Calculated properties

Calculations on Ga3AlN4 (No. 160) with r2SCAN yield a density of 5.446 g/cm³, a mean distance to the nearest neighbour of 1.923 Å, a lattice constant a of 3.158 Å, a lattice constant c of 30.95 Å and a mean distance from the N site to its 4 nearest neighbours of 1.934 Å.
Calculations on Ag2InSn3 (No. 42) with TPSS yield a density of states within about 0.4 eV of the Fermi level of 0.405 states/eV per atom.
Calculations on SnSi3 (No. 156) (under an applied pressure of 4 GPa) with r2SCANh yield a theoretical band gap of 0.49 eV.
Calculations on HfZrTiSe6 (No. 149) (under an applied pressure of 0.5 GPa) with HSE06+D3(BJ) yield a volume of 22.4 Å³/atom.
Calculations on EuC2 (europium dicarbide) (No. 139) ((001) in-plane biaxial strain of +2%) with PBEsol yield a largest spin moment on one atom of 6.520 μB, an energy relative to the unstrained cell of 6.087 meV/atom and a mean in-plane stress, positive in tension of 2.989 GPa.
With r2SCAN, we obtain for Al2BP3 (No. 156) (+1% uniaxial deformation along [0001]) a volume of 17.7 Å³/atom.
With LDA, we obtain for AgAlSiTe2Se2 (No. 5) an energy of mixing from AgAlSiTe4 and AgAlSiSe4 in the I-4 structure of 13.84 meV/atom and a hole mass (harmonic mean over directions) of 0.273 m_e.
Calculations on NbP2 (niobium diphosphide) (No. 191) with PBEsol yield a volume of 14.3 Å³/atom.
Calculations on MgHfIrAl (No. 216) with BEEF-vdW yield a theoretical band gap of 0.94 eV.
Calculations on V3Al (No. 123) (-2.4% (100) biaxial strain, out-of-plane dimension fixed) with HSE06 yield a lowest optical phonon at the zone centre (negative if imaginary) of 175.5 cm⁻¹.
With TPSS, we obtain for Ge3S2Se4 (P3m1) a density of states within about 0.2 eV of the Fermi level of 0.147 states/eV per atom.
Calculations on W2IrPt (No. 123) with OFR2 yield a density of states within about 0.2 eV of the Fermi level of 0.566 states/eV per atom, a mean Fermi velocity of 4.824 10⁵ m/s and an energy relative to the Pmm2 structure of 45.55 meV/atom.